r2SCAN+rVV10 predicts that CoMnTe (Cmcm, orthorhombic) has a nearest-neighbour Co–Mn distance of 2.50 angstrom and a nearest-neighbour Co–Te distance of 2.63 angstrom. HSE06 hybrid DFT predicts that an interstitial Li atom (Li_i) in zincblende MgSe has a (1+/0) level relative to the valence band maximum of 3.60 eV and a (1+/0) level's depth below the conduction band minimum of 0.07 eV. r2SCAN meta-GGA gives a (100)-oriented SrMg2Au surface (Cmcm, orthorhombic) (SrMg2Au termination above SrMg2Au) a displacement of surface strontium atoms away from the middle of the slab of -0.02 angstrom, a displacement of surface gold atoms away from the middle of the slab of -0.24 angstrom and a displacement of surface magnesium atoms away from the middle of the slab of -0.07 angstrom. r2SCAN+U gives a (110)-oriented Sr2MnTiO6 surface (Fm-3m, cubic) (half a layer of O termination above Sr2MnTiO2) a γ_surf of 1.41 J/m². r2SCAN with HSE06 band edges predicts that a missing Cs atom (VCs) in CsSb(PO4)2 (P-3, trigonal) (remark: further charges may be stable) has an emission bandwidth at 300 K for electron capture by a center of charge 0 of 0.87 eV. r2SCAN with HSE06 band edges predicts that an interstitial H atom (H_i) in wolframite InNbO4 (remark: further charges may be stable) has an emission linewidth at 300 K for hole capture by the 0 charge state of 0.63 eV. r2SCAN with HSE06 band edges predicts that an As-on-Ga antisite (AsGa) in wurtzite GaAs (under the most favorable growth conditions for the defect) (remark: further charges may be stable) has an E_f(q = +2, EF = E_VBM) of 0.77 eV, an E_f(q = +1, EF = E_VBM) of 0.96 eV and an E_f(q = 0, EF = E_VBM) of 1.56 eV. r2SCAN meta-GGA gives the C–Hf complex (CO–HfZr) in monoclinic ZrO2 (remark: the host may rearrange around C_O(+4)) a binding energy of the complex (C_O^{4+} + Hf_Zr^{0} -> (C_O-Hf_Zr)^{4+}, positive if bound) of 0.02 eV. HSE06 hybrid DFT gives a (20-1)-oriented C6H8Cl2CuN2 surface (C2/m, monoclinic) (Cl termination above 2 H, from the bulk band edges) a conduction band minimum below the vacuum level of 4.78 eV. r2SCAN meta-GGA predicts that a (10-10)-oriented BiScWO6 surface (P-31c, trigonal) (Sc (out of ScW) termination above 2 O, 2 O, W (out of ScW) and 2 O, from the bulk band edges) has a conduction band minimum below the vacuum level of 2.81 eV. r2SCAN+rVV10 with HSE06 band edges gives interstitial Br in Cs3Bi2Br9 (P-3m1) a zero-phonon transition energy for electron capture by the q = 0 defect of 1.84 eV, a reorganisation energy λ for electron capture by a centre of charge 0 of 1.33 eV, an average phonon energy ⟨ħω⟩ for electron trapping at a defect of charge 0 of 19 meV and a classical electron capture barrier for charge state 0 of 0.05 eV. r2SCAN with HSE06 band edges predicts that a missing Pt atom (VPt) in La2ZnPtO6 (P2_1/c, monoclinic) (under the most favorable growth conditions for the defect) (remark: further charges may be stable) has an E_f(q = +2, EF = E_VBM) of 4.86 eV, an E_f(q = +1, EF = E_VBM) of 5.21 eV, an E_f(q = 0, EF = E_VBM) of 5.48 eV, an E_f(q = -2, EF = E_VBM) of 7.15 eV, an E_f(q = -3, EF = E_VBM) of 7.87 eV and an E_f(q = -4, EF = E_VBM) of 8.75 eV. r2SCAN with HSE06 band edges gives Mg on Sn's site in MgSn2O3 (Pnma) (site 4c at 0.27 0.25 0.5) (remark: further charges may be stable) a (0/2−) level relative to the valence band maximum of 1.33 eV and a (0/2−) level's depth below the conduction band minimum of 0.29 eV. r2SCAN meta-GGA predicts that a (10-14)-oriented La2OSeF2 surface (R-3m, rhombohedral) (F termination above La) has a γ_surf of 0.58 J/m². r2SCAN with HSE06 band edges predicts that a missing O atom (VO) in SnB4O7 (Pmn2_1, orthorhombic) (4b position, fractional coordinates 0.14, 0.73, 0.77, optimal growth conditions for forming the defect) (remark: further charges may be stable) has an E_f(q = +2, EF = E_VBM) of -1.48 eV, an E_f(q = +1, EF = E_VBM) of 1.33 eV and an E_f(q = 0, EF = E_VBM) of 3.08 eV. r2SCAN with HSE06 band edges predicts that Mg on Y's site in YWN3 (C2/c) (site 4e at 0 0.09 0.25, in the growth that favours it most) (remark: further charges may be stable) has an E_f(q = +1, EF = E_VBM) of 3.73 eV, an E_f(q = 0, EF = E_VBM) of 3.99 eV and an E_f(q = -1, EF = E_VBM) of 4.38 eV.